{"compound": "gaseous MoFCl2", "system": "name: dichlorofluoromolybdenum", "method": "ωB97X-D3(BJ)", "Mo–F interatomic distance [angstrom]": 1.846, "central atom–ligand distance d(Mo–Cl) [angstrom]": 2.243, "Cl–Mo–Cl valence angle [°]": 119, "angle Cl-Mo-F [°]": 121}
{"compound": "gas-phase reaction MoOF4 + SiH3OSiOSiH3 → MoO(SiF(OSiH3)2)F3", "system": "second reactant: a molecular model of a twofold Si, which is a silylene; surface modeled: silica", "method": "ωB97X-D3(BJ)", "distance between the Mo and F atoms of the reacting bond in the first reactant [angstrom]": 1.84, "Mo-F Mayer BO (reacting bond, reactant 1)": 0.90, "Hirshfeld charge of Mo in the first reactant [e]": 1.13}
{"compound": "post-reaction complex of the ligand exchange MoOF4 + Si2H6 → MoH(O)F3 + SiH3SiH2F in the gas phase", "system": "singlet state", "method": "ωB97X-D3(BJ)", "Mo-F internuclear distance for the bond broken in going from reactants to products [angstrom]": 2.52, "Mo-F MBO (bond broken on reaction)": 0.15, "Si-H internuclear distance for the bond broken in going from reactants to products [angstrom]": 4.06, "Si-H MBO (bond broken on reaction)": 0.00, "r_Mo–H (bond formed during the reaction) [angstrom]": 1.68, "Mayer bond order of the Mo–H bond formed in the reaction": 0.92}
{"compound": "gaseous MoFCl⁻", "system": "sextet, anion of: chlorofluoromolybdenum", "method": "ωB97X-D3(BJ)", "Mo–F interatomic distance [angstrom]": 2.032, "Mo–Cl interatomic distance [angstrom]": 2.457, "angle Cl-Mo-F [°]": 180}
{"compound": "the gas-phase silylation MoF6 + SiHCl3 → Mo(SiCl3)F5 + HF", "method": "ωB97X-D3(BJ)", "distance between the Mo and F atoms of the reacting bond in the first reactant [angstrom]": 1.82, "Mo-F Mayer BO (reacting bond, reactant 1)": 0.97, "Hirshfeld charge of Mo in the first reactant [e]": 1.15, "r(H-Si) for the reacting bond of reactant 2 [angstrom]": 1.47, "Mayer bond index for the H-Si bond that reacts in the second reactant": 0.94}
{"compound": "insertion reaction MoOF4 + SiF2 → MoO(SiF3)F3 in the gas phase", "method": "ωB97X-D3(BJ)", "distance between the Mo and F atoms of the reacting bond in the first reactant [angstrom]": 1.84, "Mo-F Mayer BO (reacting bond, reactant 1)": 0.90, "Hirshfeld charge of Mo in the first reactant [e]": 1.13}
{"compound": "intermediate in the gas-phase exchange of ligands between MoF6 and BCl3 to give MoClF5 and BCl2F", "system": "spin singlet, original and newly formed bonds coexisting", "method": "ωB97X-D3(BJ)", "Mo-F internuclear distance for the bond broken in going from reactants to products [angstrom]": 2.23, "Mo-F MBO (bond broken on reaction)": 0.32, "B-Cl internuclear distance for the bond broken in going from reactants to products [angstrom]": 2.01, "B-Cl MBO (bond broken on reaction)": 0.68, "r_Mo–Cl (bond formed during the reaction) [angstrom]": 2.50, "Mayer bond order of the Mo–Cl bond formed in the reaction": 0.78}
{"compound": "saddle point of the gas-phase MoOF4 + Si(NH2)4 → MoO(NH2)F3 + SiF(NH2)3 reaction", "system": "singlet path; second reactant: a molecular model of an amino group; surface modeled: silicon nitride", "method": "ωB97X-D3(BJ)", "bond-breaking Mo···F distance [angstrom]": 2.30, "breaking-bond Mo-F MBO": 0.25, "bond-breaking Si···N distance [angstrom]": 2.36, "breaking-bond Si-N MBO": 0.31, "bond-forming Mo···N distance [angstrom]": 2.01, "Mayer bond order of the forming Mo-N bond": 0.90}
{"compound": "gas-phase proton-transfer reaction MoO2F2 + HCOOH → MoO2(HCOO)F + HF", "method": "ωB97X-D3(BJ)", "distance between the Mo and F atoms of the reacting bond in the first reactant [angstrom]": 1.84, "Mo-F Mayer BO (reacting bond, reactant 1)": 0.82, "Hirshfeld charge of Mo in the first reactant [e]": 1.10, "r(H-O) for the reacting bond of reactant 2 [angstrom]": 0.97, "Mayer bond index for the H-O bond that reacts in the second reactant": 0.95}
{"compound": "gas-phase reaction MoF6 + Si(CH3)(OSiH3)3 → Mo(CH3)F5 + SiF(OSiH3)3", "system": "second reactant: a molecular model of a methyl; surface modeled: a low-k organosilicate", "method": "ωB97X-D3(BJ)", "distance between the Mo and F atoms of the reacting bond in the first reactant [angstrom]": 1.82, "Mo-F Mayer BO (reacting bond, reactant 1)": 0.97, "Hirshfeld charge of Mo in the first reactant [e]": 1.15, "r(Si-C) for the reacting bond of reactant 2 [angstrom]": 1.84, "Mayer bond index for the Si-C bond that reacts in the second reactant": 1.22, "Hirshfeld partial charge on Si at the reaction site of the second reactant [e]": 0.57}
{"compound": "MoF6·(CH3)3CNH2 adduct preceding gas-phase protolysis to Mo((CH3)3CNH)F5 and HF", "system": "singlet state", "method": "ωB97X-D3(BJ)", "Mo-F internuclear distance for the bond broken in going from reactants to products [angstrom]": 1.86, "Mo-F MBO (bond broken on reaction)": 0.94, "H-N internuclear distance for the bond broken in going from reactants to products [angstrom]": 1.02, "H-N MBO (bond broken on reaction)": 0.95, "r_Mo–N (bond formed during the reaction) [angstrom]": 2.29, "Mayer bond order of the Mo–N bond formed in the reaction": 0.57}
{"compound": "reactant complex of the gas-phase reaction MoF6 + cyclo[NHSiH2NHSiH2] → Mo(cyclo[NSiH2NHSiH2])F5 + HF", "system": "singlet; second reactant: a molecular model of a silazane ring of two Si; surface modeled: silicon nitride", "method": "ωB97X-D3(BJ)", "Mo-F internuclear distance for the bond broken in going from reactants to products [angstrom]": 1.86, "Mo-F MBO (bond broken on reaction)": 0.94, "H-N internuclear distance for the bond broken in going from reactants to products [angstrom]": 1.02, "H-N MBO (bond broken on reaction)": 0.89, "r_Mo–N (bond formed during the reaction) [angstrom]": 2.23, "Mayer bond order of the Mo–N bond formed in the reaction": 0.62}
{"compound": "gaseous MoOF", "method": "PBE0-D3(BJ)", "Mo-F bond length (central atom to ligand) [angstrom]": 1.88, "Mo-O bond length (central atom to ligand) [angstrom]": 1.663, "q(Mo) from IAO population analysis, central atom [e]": 1.08, "Bader atomic charge at the Mo centre [e]": 1.54}
{"compound": "the gas-phase ligand exchange MoO2F2 + SiH3N(CH3)2 → MoO2(N(CH3)2)F + SiH3F", "method": "ωB97X-D3(BJ)", "distance between the Mo and F atoms of the reacting bond in the first reactant [angstrom]": 1.84, "Mo-F Mayer BO (reacting bond, reactant 1)": 0.82, "Hirshfeld charge of Mo in the first reactant [e]": 1.10, "r(Si-N) for the reacting bond of reactant 2 [angstrom]": 1.72, "Mayer bond index for the Si-N bond that reacts in the second reactant": 1.11, "Hirshfeld partial charge on the Si atom of the second reactant [e]": 0.34}
{"compound": "gas-phase reaction MoOF4 + Si(OH)3(Si(OH)3) → MoO(Si(OH)3)F3 + SiF(OH)3", "system": "second reactant: a molecular model of an oxygen vacancy, which is an Si-Si bond; surface modeled: silica", "method": "ωB97X-D3(BJ)", "distance between the Mo and F atoms of the reacting bond in the first reactant [angstrom]": 1.84, "Mo-F Mayer BO (reacting bond, reactant 1)": 0.90, "Hirshfeld charge of Mo in the first reactant [e]": 1.13, "silicon-silicon internuclear separation in the reacting bond of the second reactant [angstrom]": 2.32, "Si-Si Mayer bond order (reacting bond, second reactant)": 0.88, "Hirshfeld partial charge on Si at the reaction site of the second reactant [e]": 0.42}
{"compound": "gaseous MoF4", "system": "name: molybdenum tetrafluoride", "method": "ωB97X-D3(BJ)", "central atom–ligand distance d(Mo–F) [angstrom]": 1.851, "minimum F-Mo-F angle [°]": 109, "∠(F–Mo–F)_max [°]": 110}
{"compound": "gas-phase protonolysis TS for MoF6 + (CH3)3CNH2 → Mo((CH3)3CNH)F5 + HF", "system": "singlet pathway", "method": "ωB97X-D3(BJ)", "bond-breaking Mo···F distance [angstrom]": 2.46, "breaking-bond Mo-F MBO": 0.38, "bond-breaking H···N distance [angstrom]": 1.45, "breaking-bond H-N MBO": 0.23, "bond-forming Mo···N distance [angstrom]": 2.05, "Mayer bond order of the forming Mo-N bond": 0.93}
{"compound": "first-order saddle point on the gas-phase protolysis pathway from MoO2F2 + HI to MoO2FI + HF", "system": "singlet pathway", "method": "ωB97X-D3(BJ)", "bond-breaking Mo···F distance [angstrom]": 2.03, "breaking-bond Mo-F MBO": 0.48, "bond-breaking H···I distance [angstrom]": 1.74, "breaking-bond H-I MBO": 0.69, "bond-forming Mo···I distance [angstrom]": 2.89, "Mayer bond order of the forming Mo-I bond": 0.61}
{"compound": "gaseous MoF2(NH2)⁻", "system": "triplet, anion of: amidodifluoromolybdenum", "method": "ωB97X-D3(BJ)", "remark": "a ground state's spin is unsure", "central atom–ligand distance d(Mo–F) [angstrom]": 1.920, "Mo–N interatomic distance [angstrom]": 1.948, "F–Mo–F valence angle [°]": 120, "angle F-Mo-N [°]": 120}
{"compound": "post-reaction complex of the ligand exchange MoF5 + Al(CH3)3 → Mo(CH3)F4 + Al(CH3)2F in the gas phase", "system": "in the doublet electronic state", "method": "ωB97X-V", "Mo-F internuclear distance for the bond broken in going from reactants to products [angstrom]": 2.24, "Mo-F MBO (bond broken on reaction)": 0.28, "Al-C internuclear distance for the bond broken in going from reactants to products [angstrom]": 4.67, "Al-C MBO (bond broken on reaction)": 0.00, "r_Mo–C (bond formed during the reaction) [angstrom]": 2.06, "Mayer bond order of the Mo–C bond formed in the reaction": 1.19}
{"compound": "gas-phase reaction MoOF4 + HOSiH2OSiH2OH → MoO(OSiH2OSiH2OH)F3 + HF", "system": "second reactant: a molecular model of a pair of neighbouring silanols; surface modeled: silica", "method": "ωB97X-D3(BJ)", "distance between the Mo and F atoms of the reacting bond in the first reactant [angstrom]": 1.84, "Mo-F Mayer BO (reacting bond, reactant 1)": 0.90, "Hirshfeld charge of Mo in the first reactant [e]": 1.13, "H-O distance (shorter reacting bond in the second reactant) [Å]": 0.96, "H-O Mayer bond order (shorter reacting bond in the second reactant)": 0.94, "H-O distance (longer reacting bond in the second reactant) [Å]": 0.97}
{"compound": "transition structure for the gas-phase addition of MoOF4 to the OSiH2OSiH2 ring to form MoO(OSiH2OSiH2F)F3", "system": "singlet path; second reactant: a molecular model of a siloxane ring of two Si; surface modeled: silica", "method": "ωB97X-D3(BJ)", "bond-breaking Mo···F distance [angstrom]": 2.09, "breaking-bond Mo-F MBO": 0.38, "bond-breaking Si···O distance [angstrom]": 1.94, "breaking-bond Si-O MBO": 0.54, "bond-forming Mo···O distance [angstrom]": 2.08, "Mayer bond order of the forming Mo-O bond": 0.42}
{"compound": "gas-phase encounter complex of MoOF4 and C6H5OH leading to MoO(OC6H5)F3 and HF", "system": "singlet; second reactant: a molecular model of a phenolic hydroxyl; surface modeled: an oxidised carbon mask, or a resist", "method": "ωB97X-D3(BJ)", "Mo-F internuclear distance for the bond broken in going from reactants to products [angstrom]": 1.86, "Mo-F MBO (bond broken on reaction)": 0.87, "H-O internuclear distance for the bond broken in going from reactants to products [angstrom]": 0.97, "H-O MBO (bond broken on reaction)": 0.93, "r_Mo–O (bond formed during the reaction) [angstrom]": 2.43, "Mayer bond order of the Mo–O bond formed in the reaction": 0.24}
{"compound": "prereactive complex in the gas-phase abstraction reaction of MoO2F2 with SiH3 forming MoO2F and SiH3F", "system": "in the doublet electronic state", "method": "ωB97X-D3(BJ)", "Mo-F internuclear distance for the bond broken in going from reactants to products [angstrom]": 1.88, "Mo-F MBO (bond broken on reaction)": 0.78, "r_Si–F (bond formed during the reaction) [angstrom]": 2.91, "Mayer bond order of the Si–F bond formed in the reaction": 0.00}